Calculated properties

| crystal | case | theory | remark | result |
|---|---|---|---|---|
| γ-InSe (R3m) with As on 3.12% of the Se sites (5.3×10²⁰ cm⁻³) | bulk layered crystal, periodic array of neutral dopants, site beside 3 In (in its layer's lower half, along z), at the undoped r2SCAN+rVV10 lattice, site symmetry 3m, no spin-orbit coupling | TASK on r²SCAN+rVV10 geometries | not checked against measurements | computed band gap of the pristine host 1.483 eV |
| Ge (Fd-3m) substitutionally doped with 1.4×10²¹ cm⁻³ S (3.12 at.%) | neutral dopants in a periodic supercell, undoped r2SCAN lattice parameters, without SOC, CBM taken at L | HSE06 on r²SCAN geometries | not checked against measurements; the band edge that is followed isn't the host's outermost in this method | computed band gap of the pristine host 0.733 eV |
| Ga-site-doped GaN (P63mc, [In]/([In]+[Ga]) = 6.25%, N_In = 2.7×10²¹ cm⁻³) | periodic neutral impurities, r2SCAN lattice of the undoped host, spin-orbit coupling neglected | r²SCAN | not checked against measurements | computed band gap of the pristine host 2.327 eV; computed E_LUMO − E_HOMO of the doped cell over the sampled k-points 2.188 eV |
| GaP (F-43m) with Cd on 1.56% of the Ga sites (3.9×10²⁰ cm⁻³) | periodic array of neutral dopants, at the undoped r2SCAN lattice, no spin-orbit coupling | TASK on r²SCAN geometries | not checked against measurements | computed band gap of the pristine host 2.368 eV |
| AlAs (F-43m) with C on 3.12% of the Al sites (6.8×10²⁰ cm⁻³) | periodic array of neutral dopants, at the undoped r2SCAN lattice, no spin-orbit coupling | HSE06 on r²SCAN geometries | not checked against measurements | computed band gap of the pristine host 2.086 eV |
| F-43m GaSb containing 5.5×10²⁰ cm⁻³ of C_Sb defects (3.12% of Sb sites) | ordered neutral dopants, r2SCAN+rVV10 lattice parameters of the pristine host, spin-orbit coupling neglected | TASK on r²SCAN geometries | not checked against measurements | computed band gap of the pristine host 0.891 eV |
| crystalline InGaZnO4 (R3m) containing 4.9×10²⁰ cm⁻³ of substitutional W on 4% of the Zn positions | Ga and Zn on distinct layers, neutral supercell dopants, host r2SCAN lattice constants, 3m site symmetry, SOC neglected | LAK on r²SCAN geometries | not checked against measurements | computed band gap of the pristine host 1.980 eV |
| α-Ga2O3 (R-3c) doped with W on 3.12% of the Ga sites (1.3×10²¹ cm⁻³) | q = 0 dopants in a periodic supercell, undoped-host r2SCAN lattice parameters, 3 site symmetry, scalar-relativistic | LAK on r²SCAN geometries | not checked against measurements | computed band gap of the pristine host 3.834 eV |
| Mg-doped AlSb (F-43m, 6.25% of Al sites substituted, 1.1×10²¹ cm⁻³) | ordered neutral dopants, r2SCAN+rVV10 lattice parameters of the pristine host, spin-orbit coupling neglected | LAK on r²SCAN geometries | not checked against measurements | computed band gap of the pristine host 1.645 eV |
| crystalline InGaZnO4 (R3m) containing 4.9×10²⁰ cm⁻³ of substitutional Ge on 4% of the In positions | Ga and Zn ordered into separate layers, periodic impurities in the neutral charge state, lattice vectors from r2SCAN before doping, SOC off | LAK on r²SCAN geometries | not checked against measurements | computed band gap of the pristine host 1.980 eV |
| Zn2SnO4 (P4122) with substitutional Ta_Sn on 6.25% of Sn sites, 7.7×10²⁰ /cm³ | periodic neutral impurities, r2SCAN lattice of the undoped host, spin-orbit coupling neglected | TASK on r²SCAN geometries | not checked against measurements | computed band gap of the pristine host 2.894 eV |
| F-43m GaSb containing 5.5×10²⁰ cm⁻³ of Mg_Ga defects (3.12% of Ga sites) | ordered neutral dopants, r2SCAN+rVV10 lattice parameters of the pristine host, spin-orbit coupling neglected | r²SCAN | not checked against measurements | computed band gap of the pristine host 0.506 eV |